Within r2SCAN on r2SCAN+rVV10 geometries, an O atom (in CHO; bonded to C, and to Ir of the surface) of reacted HCHO (split into CHO (on Ir) and H (on Ir)) on bare (111)-oriented iridium surface (adsorption density 0.98 nm⁻²) (remark: other products may be lower) is found to have a Bader charge of O (ground state) of -1.07 e, a Bader charge of O (with the core hole, counting its charge) of -0.72 e and an adsorbate's gain of Bader electrons with the core hole (which overstates the charge transfer) of 0.82.
Within r2SCAN on r2SCAN+rVV10 geometries, an O atom (bonded to H and C; donating an H bond to F) of intact adsorbed acetylacetone (enol) on fluorinated monoclinic HfO₂(1̄11) with a surface F density of 18.3 × 10¹⁴ cm⁻² (adsorption density 0.76 nm⁻²) (remark: the surface is metastable, as it has a lower form; a bond of the surface opens) is found to have a Bader charge of O (ground state) of -1.20 e, a Bader charge of O (with the core hole, counting its charge) of -0.74 e and an adsorbate's gain of Bader electrons with the core hole (which overstates the charge transfer) of 0.13.
A surface O atom (bonded to 2 Al, and to Zr of the adsorbate; level with the adsorbate-free surface's top heavy atom; one of 2 alike) beside the adsorbed product of the step O-H* + O-Zr(NMe2)3* → (O)2Zr(NMe2)2* + HNMe2 (earlier: Zr(NMe2)4 binds at O-H and loses NMe2 as HNMe2) on hydroxylated α-Al₂O₃(0001) surface with 15.3 bridging OH groups per nm² (adsorption density 0.73 nm⁻²) was studied in r2SCAN on r2SCAN+rVV10 geometries (remark: the product may have lower forms), where its Bader charge of O (ground state) equals -1.45 e, its Bader charge of O (with the core hole, counting its charge) equals -0.86 e and its range of the initial-state O 1s shifts over the like atoms (highest less lowest) equals 0.19 eV.
Within r2SCAN on r2SCAN+rVV10 geometries, a surface O atom (bonded to Ga and In, and to O of the adsorbate; 2.3 Å below the adsorbate-free surface's top heavy atom) beside adsorbed atomic O on clean amorphous InGaZnO₄ (adsorption density 0.86 nm⁻²) (remark: one small patch, and a learned potential made the glass; a bond of the surface opens; less sure, as electrons probably drifted into a level that the hole pulls down) is found to have a Bader charge of O (with the core hole, counting its charge) of -0.45 e.
An O atom (in a molecule with no bond to the surface; bonded to C; accepting 2 H bonds from O) of intact adsorbed acetone on amorphous SiO2 with 4.1 OH per nm² (coverage 0.69 per nm²) was studied in r2SCAN on r2SCAN+rVV10 geometries (remark: one small patch, and a learned potential made the glass; the surface is metastable, as it has a lower form; at best metastable, as a reacted form is lower), where its Bader charge of O (ground state) equals -1.20 e, its Bader charge of O (with the core hole, counting its charge) equals -0.69 e and its adsorbate's gain of Bader electrons with the core hole (which overstates the charge transfer) equals 0.10.
Within r2SCAN on r2SCAN+rVV10 geometries, an O atom (bonded to N, and to Al of the surface) of intact adsorbed Co(CO)3(NO) on bare NiAl(110) (coverage 1.08 per nm²) is found to have a Bader charge of O (ground state) of -0.88 e, a Bader charge of O (with the core hole, counting its charge) of -0.57 e and an adsorbate's gain of Bader electrons with the core hole (which overstates the charge transfer) of 0.71.
A complex of magnesium incorporated on the hafnium sublattice and an oxygen-site vacancy in monoclinic HfZrO₄ (hafnium zirconate) (space group Pc) (polar o-phase, (001) planes stacked Hf/Zr/Hf/Zr, q = 0, O site with 2 × d(Hf–O) of 2.04–2.13 Å and 1 × d(Zr–O) of 2.17 Å) was studied in r²SCAN, where its Bader charge of O (one atom 2.0 Å from the defect's centre) equals -1.38 e, its Bader charge of O (mean over 2 atoms 2.4 Å from the defect's centre) equals -1.35 e, its Bader charge of O (one atom 2.5 Å from the defect's centre) equals -1.36 e, its Bader charge of O (mean over 2 atoms 2.8 Å from the defect's centre) equals -1.35 e, its Bader charge of O (one atom 3.1 Å from the defect's centre) equals -1.33 e and its Bader charge of Zr (one atom 3.2 Å from the defect's centre) equals 2.63 e.
A complex of carbon incorporated on the oxygen sublattice and magnesium incorporated on the zirconium sublattice in monoclinic zirconium(IV) oxide (space group P2₁/c) (charge +2, on the O site with 3 Zr at 2.05 to 2.16 Å, atom: O with 1 C at 1.31 Å, 1 Mg at 2.22 Å and 2 Zr at 2.47 to 2.65 Å, 1.3 Å from the defect) was studied in r²SCAN, where its Bader charge of O (ground state) equals -1.32 e and its change in the Bader charge of O (from the perfect crystal) equals -0.02 e.
An O atom (bonded to Mo, and to Rh of the surface; one of 2 alike) of intact adsorbed MoO2Cl2 on bare (111)-oriented rhodium surface (adsorption density 1.01 nm⁻²) was studied in r2SCAN on r2SCAN+rVV10 geometries (remark: at best metastable, as a reacted form is lower), where its Bader charge of O (ground state) equals -0.84 e, its Bader charge of O (with the core hole, counting its charge) equals -0.62 e, its adsorbate's gain of Bader electrons with the core hole (which overstates the charge transfer) equals 0.83 and its range of the initial-state O 1s shifts over the like atoms (highest less lowest) equals 0.07 eV.
An O atom (in C3H5O; bonded to C, and to Si of the surface; accepting an H bond from O) of reacted EtCOOH (split into C3H5O (on Ni and Si) and OH (on Si)) on bare NiSi (010) substrate (Pnma axes, b < a, c) (adsorption density 0.89 nm⁻²) was studied in r2SCAN on r2SCAN+rVV10 geometries (remark: the thin slab distorts; the surface is metastable, as it has a lower form; other products may be lower), where its Bader charge of O (ground state) equals -1.38 e, its Bader charge of O (with the core hole, counting its charge) equals -0.85 e and its adsorbate's gain of Bader electrons with the core hole (which overstates the charge transfer) equals 0.67.
Within r2SCAN on r2SCAN+rVV10 geometries, a surface O atom (bonded to 3 Ru, and to Ti of the adsorbate; 0.1 Å above the adsorbate-free surface's top heavy atom) beside intact adsorbed Ti(NMe2)4 on O(2×2)/Ru(0001) surface with hcp-site O at 1/4 ML coverage (adsorption density 0.99 nm⁻²) is found to have a Bader charge of O (ground state) of -1.04 e and a Bader charge of O (with the core hole, counting its charge) of -0.73 e.
Within r²SCAN, arsenic incorporated on the indium sublattice in bixbyite diindium trioxide (space group Ia3̄) (charge +2, on the In site with 6 O at 2.18 Å, atom: O with 1 As at 1.88 Å and 3 In at 2.25 to 2.35 Å, 1.9 Å from the defect) is found to have a Bader charge of O (ground state) of -1.23 e and a change in the Bader charge of O (from the perfect crystal) of 0.06 e.
An O atom (bonded to 3 Ti at 2.19 to 2.21 Å and 2 Zr at 2.32 to 2.39 Å; 3.0 Å from the defect's centre; 1.4 Å outside the electrode's outer plane that the polarization points away from) at C on O's site (1.4 Å outside the electrode's outer plane that the polarization points away from) in a stack of orthorhombic Hf0.5Zr0.5O2 between TiN(111) electrodes with 5.6 more O per nm² was studied in r²SCAN (remark: one small model of the interface; the oxide has a head-to-head domain wall), where its Bader charge of O (ground state) equals -1.43 e.
Within r2SCAN on r2SCAN+rVV10 geometries, an O atom (bonded to O, and to N of the surface) of intact adsorbed O2 on clean (0001) surface of β-Si₃N₄ (adsorption density 0.67 nm⁻²) (remark: the surface is metastable, as it has a lower form; at best metastable, as a reacted form is lower; less sure, as electrons probably drifted into a level that the hole pulls down) is found to have a Bader charge of O (with the core hole, counting its charge) of -0.12 e and an adsorbate's gain of Bader electrons with the core hole (which overstates the charge transfer) of 0.80.
Within r2SCAN on r2SCAN+rVV10 geometries, a surface O atom (bonded to H and Al; accepting an H bond from O, donating an H bond to Cl; level with the adsorbate-free surface's top heavy atom) beside intact adsorbed HfCl4 on OH-terminated AlN(0001) with H₂O replacing OH on one in four of the top Al atoms (adsorption density 1.00 nm⁻²) (remark: the slab has an unscreened polarization field; the surface is metastable, as it has a lower form; at best metastable, as a reacted form is lower; a bond of the surface opens) is found to have a Bader charge of O (ground state) of -1.46 e and a Bader charge of O (with the core hole, counting its charge) of -0.89 e.
Within r2SCAN on r2SCAN+rVV10 geometries, an O atom (in a molecule with no bond to the surface; bonded to H and C; donating an H bond to O) of intact adsorbed acetic acid on (OH + H)/Si(100)-(2×1) (one pair per dimer, all OH on one side of the row) (adsorption density 0.85 nm⁻²) (remark: at best metastable, as a reacted form is lower) is found to have a Bader charge of O (ground state) of -1.22 e, a Bader charge of O (with the core hole, counting its charge) of -0.73 e and an adsorbate's gain of Bader electrons with the core hole (which overstates the charge transfer) of 0.12.